Q: What does r2SCAN+U give for CrMnAgO4 (Imma, No. 74)?
A: The formation enthalpy is -1.66 eV/atom.

Task: estimate the DFT-r2SCAN result for Sn2Ni3CuS8 (Imm2, No. 44).
Answer: volume 18.2 Å^3/atom

Task: estimate the the RPA on formation and cohesion (on PBEsol's orbitals) result for ZrZnAl2 (P4/mmm) (remark: from hcp Zr).
Answer: RPA formation energy -0.50 eV/atom

Task: estimate the DFT-HSE06 result for Ga2LiKCs4F12 (R-3m, No. 166).
Answer: computed Eg 8.69 eV

Q: What does DFT-r2SCAN give for MnSiB (Pnma, No. 62)?
A: The mass density is 5.47 g cm⁻³, the energy relative to competing phases is 136 meV/atom, the cohesion energy is 4.87 eV/atom and the electronic density of states at the Fermi level N(EF) is 0.05 per eV per atom.

Q: What does DFT-r2SCAN give for NbBaS3 (P63/mmc, No. 194)?
A: The computed Eg is 0.00 eV.

Q: What does DFT-PBE give for Co2ThGe2 (I4/mmm, No. 139)?
A: The formation enthalpy is -0.61 eV/atom.

Task: estimate the DFT-r2SCAN result for Na2GdO4 (Pmmm, No. 47) (remark: the magnetic order is undecided).
Answer: largest local moment 6.84 Bohr magnetons, magnetic polarization J 0.69 T, absolute value of the spin polarization at EF 100 % and energy of the lowest non-ferromagnetic order relative to the ferromagnetic state 0.0 meV per magnetic atom

Q: What does DFT-r2SCAN give for Ga2TlClF6 (Cm, No. 8)?
A: The mass density is 5.36 g cm⁻³ and the cohesion energy is 3.97 eV/atom.

Task: estimate the DFT-PBE result for GaLuLa2O6 (P21/c, No. 14).
Answer: mass density 7.56 g cm⁻³, energy relative to competing phases 66 meV/atom and cohesion energy 6.43 eV/atom

Q: What does DFT-PBE give for WCrO4 (C2/m, No. 12)?
A: The magnetic moment per atom is 0.00 μB per atom.

Task: estimate the DFT-r2SCAN result for U4CaO13 (P-1, No. 2) (NSP calculation).
Answer: incompressibility 73 GPa

Q: What does r2SCAN+rVV10 give for Ru4MnTiSb2 (P4/mmm, No. 123)?
A: The volume is 15.0 Å^3/atom.

Q: What does DFT-r2SCAN give for BePdSi (P-62m, No. 189)?
A: The computed Eg is 0.00 eV.

Task: estimate the DFT-PBE result for AlLi8As (P63mc, No. 186).
Answer: mass density 1.55 g cm⁻³, energy relative to competing phases 43 meV/atom, cohesion energy 2.22 eV/atom and electronic density of states at the Fermi level N(EF) 0.36 per eV per atom

Q: What does r2SCAN+D4 give for WCdCl6 (P-6m2, No. 187) (NSP calculation)?
A: The volume is 34.8 Å^3/atom.

Task: estimate the DFT-r2SCAN result for PuNaK2F8 (I4/mmm, No. 139) (remark: the magnetic order is undecided).
Answer: magnetic moment per atom 0.25 μB per atom

Q: What does DFT-PBE give for PdNiNa2F6 (I4/m, No. 87)?
A: The volume is 13.3 Å^3/atom.

Q: What does PBE+U give for LiFe3O6 (R3)?
A: The mass density is 4.46 g cm⁻³.

Task: estimate the r2SCAN+U result for Ti3CrO8 (P-4m2, No. 115).
Answer: mass density 3.98 g cm⁻³ and electronic density of states at the Fermi level N(EF) 0.035 per eV per atom

Q: What does DFT-r2SCAN give for Mg3CaTe4 (P-43m, No. 215)?
A: The formation enthalpy is -1.18 eV/atom.

Q: What does r2SCAN+rVV10 give for Ba2NiC2Te (P2/c)?
A: The incompressibility is 48 GPa.

Task: estimate the r2SCANh result for KNaPtH4 (Pmmm).
Answer: computed minimum direct energy gap 1.58 eV and mass density 4.09 g cm⁻³

Task: estimate the DFT-r2SCAN result for SnMgLi2 (F-43m, No. 216).
Answer: magnetic moment per atom 0.00 μB per atom